{"compound": "tetragonal CuPdZr", "space_group": "No. 107", "method": "r²SCAN+rVV10", "elongation of the crystal's equilibrium form": 1.14, "Wulff shape flatness": 1, "percentage area of the main crystallographic form in the equilibrium habit [%]": 32, "area-weighted mean surface energy from the Wulff construction [J m⁻²]": 2.08, "E_f of a 5 nm nanoparticle [eV/atom]": -0.235, "Wadell sphericity of the Wulff polyhedron": 0.94}
{"compound": "orthorhombic Cu5La2Pd5", "space_group": "No. 65", "method": "DFT-r2SCAN", "total magnetic moment per atom [μB per atom]": 0.00}
{"compound": "rhombohedral As2CsFe4", "space_group": "No. 166", "system": "double counting: fixed, kelvin: 600", "method": "r²SCAN+DMFT at 600 K with a fixed double counting, paramagnetic", "paramagnetic DMFT band gap [eV]": 0.0, "maximum persistent local moment μ_loc (one Cartesian component, paramagnetic DMFT) [μ_B]": 2.06, "largest instantaneous local magnetic moment along one axis from DMFT [μ_B]": 2.46}
{"compound": "tetragonal BCuMg2S4", "space_group": "No. 82", "method": "DD-r²SCANH with spin-orbit coupling", "bandgap difference (lowest direct − fundamental, DD-r2SCANH) [eV]": 0.00}
{"compound": "tetragonal LaPt8", "space_group": "No. 139", "method": "DFT-r2SCAN", "volume [Å3/atom]": 16.8}
{"compound": "cubic Si3Y4", "space_group": "No. 220", "method": "DFT (LDA)", "shear modulus G [GPa]": 49, "elastic modulus [GPa]": 122}
{"compound": "orthorhombic AuCdRbS2", "space_group": "No. 54", "method": "DFT-r2SCAN", "density [g/cc]": 5.50, "energy above the convex hull of competing phases [meV per atom]": 0, "E_coh [eV/atom]": 3.08}
{"compound": "orthorhombic BiSbSe3", "space_group": "No. 62", "method": "HSE06+D3", "volume [Å3/atom]": 26.0}
{"compound": "rhombohedral CdFe2MgO24P6Ti2", "space_group": "No. 146", "method": "r²SCAN+U", "density [g/cc]": 3.41, "energy above the convex hull of competing phases [meV per atom]": 6}
{"compound": "tetragonal Sb2Ti", "space_group": "No. 140", "system": "(211) surface plane", "method": "DFT-r2SCAN", "work function [eV]": 4.42}
{"compound": "orthorhombic CuO4V", "space_group": "No. 74", "method": "r²SCAN+U+rVV10", "formation energy [eV/atom]": -1.50}
{"compound": "orthorhombic SSb2Sc3", "space_group": "No. 71", "method": "DFT-r2SCAN", "volume [Å3/atom]": 22.8}